Within HSE06 (relaxed in HSE06) + transition-state theory with r²SCAN prefactors, interstitial F in amorphous In-Ga oxide (In:Ga = 2:1) (mean over sites) (remark: a learned potential made the glass; not checked against measurements; a lower hop is often missed; one hop doesn't show how mobile it is; leaves out hops that are too fast for the theory, which lowers the mean) is found to have a log10 of the F hopping rate in s⁻¹ over the lowest barrier, charge state -1, at 100 °C of -1.1, a log10 of the F hopping rate in s⁻¹ over the lowest barrier, charge state -1, at 250 °C of 2.9 and a log10 of the F hopping rate in s⁻¹ over the lowest barrier, charge state -1, at 400 °C of 5.1.

Within HSE06 + transition-state theory with r²SCAN prefactors, O-site H (H_O) in a low-density amorphous InGaZnO4 model (5.53 g/cm³) (averaged over sites) (remark: a learned potential made the glass; not checked against measurements) is found to have a log10 of the hop rate (s⁻¹) for the lowest-barrier H jump between metal atoms, charge state +1, 100 °C of -4.9, a log10 of the hop rate (s⁻¹) for the lowest-barrier H jump between metal atoms, charge state +1, 250 °C of 0.4 and a log10 of the hop rate (s⁻¹) for the lowest-barrier H jump between metal atoms, charge state +1, 400 °C of 3.3.